First-principles data

| Formula | Space group | Case | Functional | Remark | Defect formation energy [eV] |
|---|---|---|---|---|---|
| Cd2Zn2S3Se | P2 | neutral Zn vacancy (next to 4 S), 32-atom cell, from the pure elements | PBEsol | doubtful | 3.8 |
| AgAuCl₄ | - | v_{Cl} (q = 0) (2-fold site) in a sheet, 36-atom cell, from the pure elements | r2SCAN | - | 1.6 |
| AuSnZr₆ | Pm3̄ | Sn_{Au} (q = 0), 32-atom cell, from the pure elements | r2SCAN | - | 0.0 |
| ScAl4N5 | I-4m2 | neutral Sc vacancy, 50-atom cell, from the pure elements | r2SCAN | - | 8.7 |
| Hf₂S₈SnTi | P3m1 | v_{S} (q = 0) (site 4 of 8), 36-atom cell, from the pure elements | r²SCAN+D3(BJ) | - | 1.8 |
| Mg2Zn4S5Se | Cm | neutral Cu interstitial, 36-atom cell, from the pure elements | LDA | doubtful: it includes the strain energy of another functional's geometry | 2.5 |
| Mo9NiSi6 | C2 | neutral Mo vacancy (15-fold site), 32-atom cell, from the pure elements | r²SCAN+rVV10 | - | 2.2 |
| Y6RuGa2 | P31m | neutral Y vacancy (12-fold site), 27-atom cell, from the pure elements | HSE06 | doubtful: it includes the strain energy of another functional's geometry | 2.0 |